DFT results

With DFT-r2SCAN, we obtain for GePd2SiTi [I4mm, No. 107] an average volume per atom of 15.8 Å³/atom.
Calculations on AlGaMg3N4 [Cc, No. 9] with DFT-r2SCAN yield a computed largest spacing between adjacent energy levels near the Fermi level of 2.691 eV and a computed HOMO-LUMO energy gap ΔE_HL of 2.691 eV.
Calculations on the point defect Va_In⁰ (site 2 of 3) in Al4AsIn3P6 [Cm, No. 8] (supercell size: 42 atoms) with DFT-r2SCAN (remark: doubtful: the moment doesn't fit the electron count, so bands are partly filled on this k-mesh) yield a net spin magnetisation per cell of 2 μ_B and a maximum local spin moment of 0.462 μ_B.
Calculations on Be2SeTe [I-42d, No. 122] with PET-MAD-S 1.6 (machine-learned potential) yield a stiffness matrix element C44 of 59.51 GPa, a Voigt-Reuss-Hill Poisson ratio ν_VRH of 0.208, an isotropic aggregate V_P of 5.190 km s⁻¹, a transverse sound velocity v_t of the polycrystalline aggregate of 3.151 km s⁻¹ and a Θ_D (elastic) of 383.3 K.
Calculations on Cu2PS4 [I-42m, No. 121] with MACE-MPA-0 (machine-learned potential) yield an average volume per atom of 19.6 Å³/atom.
Calculations on the (110) surface plane of CaS5Sn2 [P-1, No. 2] (7.7 Å thin film) with OFR2 yield a computed minimum direct band gap of 0.915 eV.
With PET-OMat-S (machine-learned potential), we obtain for HfTiV2Mo8 [Pmm2] a bulk modulus B_0 of 190 GPa.
With DFT-r2SCAN, we obtain for the point defect C_i⁰ in AlS2Sn [R-3m, No. 166] (28-atom host supercell, chemical potentials taken from the elemental phases) an E_f of 2.85 eV.
Calculations on the point defect Ta_Y in thortveitite-type O7Si2Y2 (1/6 substitution) with DFT-HSE06 yield a lattice parameter a of 6.821 Å, a unit-cell parameter b of 8.986 Å, a c lattice constant of 4.690 Å, a mean dopant-site bond length (CN = 6) of 2.160 Å and a relative change in volume per atom of -1.736 %.
With DFT-PBEsol, we obtain for ZrTiGe2O8 [P2] a computed largest spacing between adjacent energy levels near the Fermi level of 2.706 eV and a computed HOMO-LUMO energy gap ΔE_HL of 2.706 eV.
With DFT-r2SCAN, we obtain for Hg3N2V12Zn [I4mm, No. 107] a D(E) averaged from about 0.4 eV below to about 0.4 eV above E_F of 0.837 states/eV per atom and an excess enthalpy over a mechanical mixture of P4/mmm V6Zn2N and P4/mmm V6Hg2N of -4.763 meV/atom.
With DFT-HSE06, we obtain for the point defect S_F (site 3 of 4) in F6InTiTl [Cm, No. 8] (1/24 substitution) a computed largest spacing between adjacent energy levels near the Fermi level of 1.445 eV, a computed HOMO-LUMO energy gap ΔE_HL of 1.445 eV, a net spin magnetisation per cell of 1 μ_B and a maximum local spin moment of 0.200 μ_B.
With DFT-r2SCAN, we obtain for the point defect Sc_Sr in infinite-layer CuO2Sr (1/8 substitution) a lattice parameter a of 3.904 Å, a c lattice constant of 3.356 Å, a mean dopant-site bond length (CN = 8) of 2.344 Å and a relative change in volume per atom of -2.802 %.
Calculations on the point defect Cd_Ga in BaGaS4Sb [P2_1/m, No. 11] (1/4 substitution) with DFT-PBEsol yield a substitutional energy of 1.99 eV.
With PBEsol+SOC, we obtain for the (100) surface plane of BiTeU [P4/nmm, No. 129] (4.3 Å thin film) a magnetic moment per atom of 0.86 μB/atom.
With mBEEF, we obtain for the (110) surface of Mn2As [F-43m] (5.8 Å film) (remark: doubtful) a work function φ of 4.43 eV.